Computed values

At the PBEsol ΔSCF on HSE06 geometries level, an In atom (bonded to 3 O at 2.00 to 2.27 Å and 1 N at 2.09 Å; bonded to the added N; 0.1 Å into the amorphous SiO2 from the interface) at an O vacancy with added N (charge -1; 1.3 Å into the amorphous InGaZnO4 from the interface) in a stack of amorphous SiO2 on amorphous InGaZnO4 (remark: atoms' shifts narrowly missed their lab check; one small model of the interface; includes this model's interface dipole) shows a core-level In 3d binding-energy shift (relative to the mean line inside the amorphous InGaZnO4 without the defect) of -0.39 eV, an initial-state part of the In 3d shift (relative to the mean line inside the amorphous InGaZnO4 without the defect) of -0.51 eV and a final-state (screening) part of the In 3d shift (relative to the mean line inside the amorphous InGaZnO4 without the defect) of 0.12 eV.

At the HSE06 on r²SCAN geometries level, a Ga atom (neighbours O at 1.82, 1.82, 1.85 and 1.88 Å; nearest metal Zn at 2.88 Å; 4.63 Å from the defect) at an O vacancy holding one H (charge 0; as H on metal; the missing O was bonded to 1 Ga and 2 Zn; nearest metals Ga at 1.7 Å, Zn at 2.0 Å, Zn at 2.1 Å, Ga at 2.9 Å and Zn at 3.3 Å) in amorphous Ga-Zn oxide (Ga:Zn = 1:1) (remark: a learned potential made the glass; it may ionize in a larger cell; this form is never the stable one in HSE06) shows a net s spin on the atom (in its PAW sphere) of 0.005 electrons, a net p spin on the atom (in its PAW sphere) of 0.005 electrons and a net d spin on the atom (in its PAW sphere) of 0.000 electrons.